Calculated properties

Within HSE06, the Fe_Hf defect in baddeleyite-type HfO2 (ground-state structure at each charge state q) (remark: the supercell may bias an open shell's anisotropy; not checked against measurements) is found to have a transition level above the valence band top at a hydrostatic volume change of -1.5% (-1/-2) of 3.637 eV, a transition level above the valence band top at a hydrostatic volume change of +1.5% (-1/-2) of 3.447 eV, a transition level above the valence band top at -2% biaxial strain in the (001) plane (-1/-2) of 3.818 eV, a transition level above the valence band top at +2% biaxial strain in the (001) plane (-1/-2) of 3.303 eV, a transition level above the valence band top at -1% strain under uniaxial stress along [100] (-1/-2) of 3.605 eV and a transition level above the valence band top at +1% strain under uniaxial stress along [100] (-1/-2) of 3.464 eV. Within HSE06, the (B_Si + Ga_Si) complex in Si-I (ground-state structure at each charge state q) (remark: the spin is unsure) is found to have a transition level above the valence band top at a hydrostatic volume change of -1.5% (0/-1) of 0.166 eV, a transition level above the valence band top at a hydrostatic volume change of +1.5% (0/-1) of 0.277 eV, a transition level above the valence band top at +2% biaxial strain in the (001) plane in the most favourable orientation (0/-1) of 0.151 eV, a transition level above the valence band top at -1% strain under uniaxial stress along [110] in the most favourable orientation (0/-1) of 0.127 eV and a transition level above the valence band top at +1% strain under uniaxial stress along [110] in the most favourable orientation (0/-1) of 0.199 eV.